First-principles data

[PBEsol] CaMgO6Ru2 (P312) (remark: not the ground state): CaRuO3–MgRuO3 mixing energy (P6322 endmembers as reference) = 15.05 meV atom⁻¹, Poisson's ratio ν_H in the Hill approximation = 0.311, v_L (polycrystal) = 6.238 km s⁻¹, speed of sound (shear waves, polycrystal) = 3.268 km s⁻¹, elastic Debye temperature θ_D = 475.6 K